DFT results

* gas-phase conversion of Ga(CH3)3 to Ga(CH3)2Br via protonolysis by HBr with release of CH4: ωB97X-D3(BJ) d(Ga–Br) of the new bond in the first product 2.31 Å, Mayer bond order between the newly bonded Ga and Br atoms in the first product 1.02, Hirshfeld partial charge on the Ga atom of the first product 0.50 e, H-C bond length in the second product (bond formed by the reaction) 1.10 Å, H–C Mayer bond order in the second product (new bond) 1.00